Task: estimate the r2SCAN+rVV10 result for silicon(IV) selenide in No. 14.
Answer: hole mass (along a) 1.3 m_e, hole mass (along b) 1.7 m_e and hole mass (along c) 20 m_e

Task: estimate the r2SCAN result for CaBeCl4 in No. 141.
Answer: hole mass (in the ab plane) 2.5 m_e and hole mass (along c) 4.4 m_e

Q: What does r2SCAN give for K3MoO3(PO4) in C2/m?
A: The hole mass (at 2° from a) is 11 m_e.

Task: estimate the r2SCAN+rVV10 result for KAuGeS3 in No. 14.
Answer: hole mass (along b) 2.1 m_e, hole mass (at 9° from [101]) 6.4 m_e and hole mass (at 3° from [10−1]) 8.7 m_e

Task: estimate the r2SCAN+rVV10 result for Sr8As5Br in I-4.
Answer: hole mass (in the ab plane) 0.77 m_e and hole mass (along c) 1.1 m_e

Task: estimate the r2SCAN result for Ca2InTaO6 in No. 12.
Answer: hole mass (at 9° from the normal to the ab plane) 1.8 m_e, hole mass (along b) 2.1 m_e and hole mass (at 9° from a) 12 m_e

Q: What does r2SCAN give for Ca3P2F in No. 15?
A: The hole mass (along b) is 0.76 m_e, the hole mass (at 31° from the normal to the bc plane) is 1.5 m_e and the hole mass (at 10° from [10−1]) is 7.4 m_e.

Task: estimate the r2SCAN+rVV10 result for Sr2Sb2Se5 in Ima2.
Answer: hole mass (along b) 0.083 m_e, hole mass (along c) 0.16 m_e and hole mass (along a) 0.21 m_e

Task: estimate the r2SCAN result for Ge2ON2 in Cmc21.
Answer: hole mass (along b) 2.1 m_e, hole mass (along c) 4.3 m_e and hole mass (along a) 10 m_e

Task: estimate the r2SCAN+rVV10 result for PbN2S2 in No. 19.
Answer: hole mass (along c) 1.7 m_e, hole mass (along b) 1.9 m_e and hole mass (along a) 2.9 m_e

Q: What does r2SCAN give for RbLiRuF6 in No. 149?
A: The hole mass (in the ab plane) is 42 m_e.

Task: estimate the r2SCAN+rVV10 result for Nb2SiSe4 in No. 14.
Answer: hole mass (along b) 0.44 m_e, hole mass (at 4° from a) 1.1 m_e and hole mass (at 4° from the normal to the ab plane) 3.0 m_e

Task: estimate the r2SCAN result for MoO3 in Pc.
Answer: hole mass (at 16° from the normal to the ab plane) 2.0 m_e, hole mass (along b) 3.1 m_e and hole mass (at 16° from a) 4.0 m_e

Q: What does r2SCAN+U give for RbIn2UBr6 in No. 146?
A: The hole mass (in the ab plane) is 39 m_e.

Task: estimate the r2SCAN result for ZnSb2O6 in P-31m.
Answer: hole mass (in the ab plane) 12 m_e and hole mass (along c) 1.4 m_e

Q: What does r2SCAN+rVV10 give for C10H10ClNO3 in No. 4?
A: The hole mass (at 9° from c) is 1.5 m_e, the hole mass (along b) is 3.2 m_e and the hole mass (at 9° from the normal to the bc plane) is 14 m_e.

Q: What does r2SCAN give for Li2Sr6Cr2ON8 in No. 2?
A: The hole mass (at 8° from [1−10]) is 1.5 m_e, the hole mass (at 14° from [011]) is 4.6 m_e and the hole mass (at 7° from [11−1]) is 7.9 m_e.

Q: What does r2SCAN+rVV10 give for C10H8Dy2N4O14S in No. 15?
A: The hole mass (along c) is 2.1 m_e, the hole mass (along b) is 3.9 m_e and the hole mass (normal to the bc plane) is 26 m_e.

Task: estimate the r2SCAN+rVV10 result for C24H26N8 in No. 2.
Answer: hole mass (at 2° from c) 3.5 m_e and hole mass (at 14° from [1−10]) 14 m_e

Q: What does r2SCAN give for Sr2Pa(SH)S4 in Cmc21?
A: The hole mass (along a) is 1.4 m_e, the hole mass (along c) is 3.9 m_e and the hole mass (along b) is 14 m_e.

Task: estimate the r2SCAN+rVV10 result for C22H19NOSe in No. 1.
Answer: hole mass (at 4° from a) 6.6 m_e and hole mass (at 13° from c) 17 m_e

Q: What does r2SCAN+rVV10 give for Sr3GeS4 in No. 31?
A: The hole mass (along b) is 0.49 m_e, the hole mass (along c) is 0.50 m_e and the hole mass (along a) is 2.7 m_e.

Q: What does r2SCAN+rVV10 give for RbNaMg2As2 in P4mm?
A: The hole mass (in the ab plane) is 0.54 m_e and the hole mass (along c) is 12 m_e.

Q: What does r2SCAN give for CaLaO(BO3) in No. 62?
A: The hole mass (along c) is 1.1 m_e, the hole mass (along a) is 2.1 m_e and the hole mass (along b) is 5.2 m_e.

Task: estimate the r2SCAN+U result for CrPaZrO6 in No. 163.
Answer: hole mass (in the ab plane) 5.2 m_e and hole mass (along c) 2.3 m_e

Q: What does r2SCAN give for barium carbodiimide in No. 166?
A: The hole mass (in the ab plane) is 1.9 m_e and the hole mass (along c) is 0.82 m_e.

Q: What does r2SCAN+U give for Y2MnCrO6 in P21/c?
A: The hole mass (along b) is 1.8 m_e and the hole mass (along c) is 2.3 m_e.

Q: What does r2SCAN+rVV10 give for Rb2SrCeBr8 in No. 10?
A: The hole mass (at 6° from the normal to the ab plane) is 10 m_e.

Task: estimate the r2SCAN result for KSc(SeO3)2 in P63mc.
Answer: hole mass (in the ab plane) 4.2 m_e and hole mass (along c) 1.8 m_e

Q: What does r2SCAN give for Y2ScN3 in No. 164?
A: The hole mass (in the ab plane) is 0.53 m_e and the hole mass (along c) is 0.53 m_e.

Task: estimate the r2SCAN+rVV10 result for NaAc2TaS6 in No. 148.
Answer: hole mass (in the ab plane) 0.81 m_e and hole mass (along c) 0.33 m_e

Task: estimate the r2SCAN+rVV10 result for Ba2ScCl7 in P21.
Answer: hole mass (at 8° from a) 3.5 m_e, hole mass (along b) 13 m_e and hole mass (at 8° from the normal to the ab plane) 13 m_e